Formula, Space group, Case, Functional, Remark, Substitution energy [eV]
D011 nickel trialuminide, -, "substitutional Hg impurity at the Al site (Hg_Al) (3-fold site), 1 out of 24", DFT-LDA, doubtful: it includes the strain energy of another functional's geometry, 0.50
tetragonal MgLa2Sn9, "P4/mmm, no. 123", "substitutional As impurity at the Sn site (As_Sn) (site 3 of 4), 1 out of 18", OFR2, doubtful: it includes the strain energy of another functional's geometry, -0.05
monoclinic Au3Sb2, "P21/c, no. 14", "substitutional Ag impurity at the Au site (Ag_Au) (6-fold site), 1 out of 18", DFT (r2SCAN), -, 0.49
monoclinic Ag4Cu5, "Cm, no. 8", "substitutional Pd impurity at the Cu site (Pd_Cu) (site 2 of 5), 1 out of 20", PET-OMat-S (machine-learned potential), -, -0.45
monoclinic Ti8C3N4, "C2/m, no. 12", "substitutional Si impurity at the C site (Si_C) (site 2 of 2), 1 out of 6", MACE-MPA-0 (machine-learned potential), -, 3.43
rhombohedral Bi, R-3m, "Rh substituting for Bi, 1 in 32", MACE-MPA-0 (machine-learned potential), -, 0.51
LaAg8Cu4, C2/m, "Au substituting for Ag (14-fold site), 1 in 16", PET-MAD-S 1.6 (machine-learned potential), -, -0.37
Mg2PtGaO6, R3, "Ge substituting for Ga, 1 in 4", DFT (PBEsol), -, -0.55